Computed values

- Hf₃V₂N₅ [Immm, orthorhombic], at the lattice parameters of Hf₃Zr₂N₅: DFT-LDA (remark: doubtful) near-E_F spin polarization 15.30 %, largest local magnetic moment (spin contribution) 0.432 μB
- HCdOCl [P63mc], +2.4% uniaxial strain along [11-20]: GW (G0W0 from PBE) calculated E_g^dir 4.191 eV
- Pd₃P₂S₈ [P3̄m1, trigonal]: PBE+D3(BJ) orientationally averaged effective hole mass (harmonic average) 1.227 m₀
- ordered SnS₁.₅Se₀.₅ [P3m1, trigonal], under 4 GPa pressure: PBE+D3(BJ) (remark: doubtful) total (electronic + ionic) dielectric constant 18.5
- Y₂Li₂MgSn [P3m1, trigonal], at the lattice parameters of Y₂Ag₂MgSn: DFT (PBEsol) electronic DOS in a window of about ±0.2 eV centered on the Fermi energy 0.891 states/eV per atom
- Mg₆Zn₂CN [P4/mmm, tetragonal], biaxially strained by +1.6% in the (100) plane, cell otherwise fixed: DFT (PBE) electronic DOS in a window of about ±0.2 eV centered on the Fermi energy 0.332 states/eV per atom, strain-induced change in total energy 3.799 meV/atom, mean in-plane stress σ_∥ (positive = tensile) 2.259 GPa
- PbBi₂Se₄, sheet, in-plane uniaxial ε = +3%, ⊥ shortest lattice translation: DFT (r2SCAN) calculated bandgap energy 1.03 eV
- MnFeSSe, sheet, in-plane uniaxial ε = +1.2%, ⊥ shortest lattice translation: DFT (PBEsol) (remark: doubtful) electronic DOS in a window of about ±0.2 eV centered on the Fermi energy 0.516 states/eV per atom, near-E_F spin polarization -11.79 %, largest local magnetic moment (spin contribution) 2.431 μB, strain-induced change in total energy 0.208 meV/atom, uniaxial stress as force per unit width (positive for tension) 0.234 N/m
- V₁₀Ga₃Sn₃ [P6̄2m, hexagonal]: DFT (PBE) formation energy per atom -0.01 eV per atom
- ordered Si₀.₃₇₅Ge₀.₆₂₅ [P4̄3m, cubic], ε_biax = +1% in the (001) plane: GFN1-xTB (tight binding) softest optical mode frequency at q = 0 (negative if unstable) 71.54 cm-1
- IrPt [Cmmm, orthorhombic]: DFT-LDA calculated bandgap energy 0.00 eV
- ordered Na₀.₄Li₀.₆F [I4/mmm, tetragonal]: PET-MAD-S 1.6 (machine-learned potential) formation energy per atom -3.05 eV per atom